ordered In0.5Ga1.5O3 in Cm, monoclinic; DFT-r2SCAN; density 5.97 g/cm³; energy above competing phases 96 meV/atom; cohesive energy 4.73 eV/atom
dinickel boride (Ni2B) in Pnma, orthorhombic; DFT-r2SCAN; density 8.19 g/cm³; energy above competing phases 27 meV/atom; cohesive energy 5.43 eV/atom; states at Fermi level 0.56 per eV per atom; vs measured: Ni2B (I4/mcm): density = 7.9 g/cm³ (298 K)
Sc3Ga5O12 in Ia-3d, cubic; DFT-r2SCAN; density 5.26 g/cm³; energy above competing phases 51 meV/atom; cohesive energy 5.72 eV/atom
L21 Cu2ZrAl; DFT-PBEsol; density 6.93 g/cm³; energy above competing phases 1 meV/atom; states at Fermi level 0.32 per eV per atom
Al2SiO5 in I41/amd, tetragonal; DFT-r2SCAN; density 3.39 g/cm³; energy above competing phases 16 meV/atom; cohesive energy 6.44 eV/atom; vs measured: Al2SiO5 (andalusite, Pnnm): density = 3.18 g/cm³ (specific gravity of mineral)
CuZn2GaS4 in I-42m; DFT-r2SCAN; density 4.27 g/cm³; energy above competing phases 3 meV/atom; cohesive energy 3.53 eV/atom
TiV2O7 in Pa-3, cubic; DFT-r2SCAN; density 2.77 g/cm³; energy above competing phases -18 meV/atom; cohesive energy 6.14 eV/atom
Ag2CdO4 in I41/amd, tetragonal; r2SCAN+U; density 6.47 g/cm³; energy above competing phases 117 meV/atom
RhSnTe in P21/c; r2SCAN+rVV10; density 8.66 g/cm³; energy above competing phases -25 meV/atom; cohesive energy 4.48 eV/atom
protactinium nitride (PaN) in Fm-3m, cubic; DFT-r2SCAN; density 13.46 g/cm³; energy above competing phases -160 meV/atom; cohesive energy 7.37 eV/atom; states at Fermi level 0.55 per eV per atom
hexagonal antiperovskite Ba3SbN; rev-vdW-DF2; density 5.62 g/cm³; energy above competing phases -129 meV/atom
Sc3Zr2N4 in C2/m, monoclinic; DFT-r2SCAN; density 5.26 g/cm³; energy above competing phases 58 meV/atom; cohesive energy 6.60 eV/atom; states at Fermi level 0.29 per eV per atom
β-FeB in Pnma; DFT-r2SCAN; density 6.81 g/cm³; energy above competing phases 19 meV/atom; cohesive energy 5.66 eV/atom; states at Fermi level 0.42 per eV per atom; vs measured: density = 6.7 g/cm³ (orthorhombic)
pyroxene-type BiGaO3; DFT-r2SCAN; density 7.80 g/cm³; energy above competing phases 16 meV/atom; cohesive energy 4.41 eV/atom
Ca6Al2O in C2/m, monoclinic; DFT-r2SCAN; density 2.15 g/cm³; energy above competing phases 52 meV/atom; cohesive energy 3.32 eV/atom; states at Fermi level 0.36 per eV per atom
Sc2SbTe in P63/mmc, hexagonal; r2SCAN+rVV10; density 5.54 g/cm³; cohesive energy 4.68 eV/atom; states at Fermi level 0.574 per eV per atom